Calculated properties

In the lab, Al2SiO5 (P-1) shows a band gap of 9.4 eV (kyanite, 300 K, normal-incidence specular reflectance). According to DFT-HSE06, kyanite (Al$_2$SiO$_5$) has a theoretical band gap of 7.72 eV.
According to r²SCAN+rVV10, CsTmCoS$_3$ [Cmcm] has a volume of 25.6 Å³ per atom.
According to DFT-r2SCAN, LiSc$_2$O$_3$ [Cmmm] has a spread of the superconducting gap over the Fermi surface in r2SCAN, with any correction for spin-orbit coupling of 183 %, a London penetration depth without defects in r2SCAN, with any correction for spin-orbit coupling of 52 nm, a coherence length without defects in r2SCAN, with any correction for spin-orbit coupling of 302 nm, a product of λ and the phonons' mean square energy in r2SCAN, with any correction for spin-orbit coupling of 794 meV² and a logarithmic mean energy of the phonons that couple in r2SCAN, with any correction for spin-orbit coupling of 37.3 meV.
At the DFT-PBEsol level, Li$_3$Co$_4$Si$_8$ [Pm$\bar{3}$m] shows a density of 4.81 g/cm³, an energy above competing phases of 73 meV/atom and a states at Fermi level of 0.13 per eV per atom.
According to r²SCAN's bands fitted to HSE06's (with spin-orbit coupling), Pd3SnO8 [P21/c] (temperature: 900, bands: hse06, doping: 19) has a band gap of the bands used, in HSE06 with spin-orbit coupling, negative for an overlap of 1.73 eV.
According to evGW0 from r²SCAN, LiAlS$_2$ [I$\bar{4}$2d] has a least direct gap by evGW0 of 5.82 eV.
At the Boltzmann equation in the hybrid HSE06, with Al's mass set to 9 level, AlHSe [P4$_2$/mmc] (temperature: 300, grain: 20, mass of: Al, mass: 9.0) shows a mean lattice thermal conductivity in grains of 20 nm at 300 K by the Boltzmann equation in HSE06, with one element's mass changed of 7.61 W/(m K).
According to the Boltzmann equation for a metal (on r²SCAN's electron-phonon coupling, with PBEsol's spin-orbit correction), HfAu$_2$ [P6$_2$22] (spin-orbit: if heavy) has a phonon-limited resistivity at 300 K of 21.16 μΩ cm, a phonon-limited resistivity at 300 K along the best direction in r2SCAN, with any correction for spin-orbit coupling of 15.45 μΩ cm, a ratio of the highest to the lowest resistivity by direction in r2SCAN, with any correction for spin-orbit coupling of 1.68, a mean free path of electrons at 300 K of 20.9 nm, a Drude lifetime of the electrons at 300 K in r2SCAN, with any correction for spin-orbit coupling of 33.5 fs and a resistivity at 300 K of a square wire 8 nm wide in r2SCAN, with any correction for spin-orbit coupling of 37.3 μΩ cm.
According to DFT-r2SCAN, a (110)-oriented surface of ZrB$_{12}$ [Fm$\bar{3}$m] (remark: perhaps lowered by a distortion) has a surface energy of 2.60 J/m².
According to DFT-r2SCAN, a (103)-oriented surface of Sc$_2$Pt$_2$SnTe [I$\bar{4}$2d] has a surface energy of 1.30 J/m².
According to r²SCAN+U, Cu$_2$NiO$_4$ [C2/c] has a bulk modulus of 147 GPa.
According to DFT-r2SCAN, Pd12O6BrCl11 [P21] has a bulk modulus of 55 GPa.